Computed values

When Ge–Si bond cleavage in Ge(GeH3)2(OH)-SiH3 (a cluster model of SiGe) by OH⁻ in aqueous solution (3 added explicit waters, c(etchant) = 1 mol/L, along the associative path) is calculated with r2SCAN-D4/SMD//B3LYP-D4 (remark: this method missed its lab check), the Gibbs energy of the reactant complex relative to the separated reactants (25 °C) is 5.2 kJ/mol, the Gibbs energy of the first transition state relative to the separated reactants (Ge-O forms and H transfer, 25 °C) is 27.8 kJ/mol, the Gibbs energy of the first intermediate relative to the separated reactants (adduct, 25 °C) is 32.7 kJ/mol, the Gibbs energy of the second transition state relative to the separated reactants (Ge-Si breaks, 25 °C) is 85.7 kJ/mol, the Gibbs energy of the second intermediate relative to the separated reactants (with the bond broken and a new group on the center, 25 °C) is 77.7 kJ/mol and the Gibbs energy of the third transition state relative to the separated reactants (H transfer, 25 °C) is 75.5 kJ/mol.